First-principles data

Ge(111) with a single hydrogen atom chemisorbed on each first-layer germanium atom, etch step (*Ge)GeF3 + HF(g) + NH3(g) → *GeH + GeF4(g) + NH3(g) (HF breaking the last Ge-Ge back bond, with NH3 as the proton's relay; once the site has reacted with 2 HF), lateral cell size: 1.25 nm² / r²SCAN+rVV10 (remark: may include the relief of strain in an etched pit) / final-state length of the newly formed Ge–H bond: 1.53 angstrom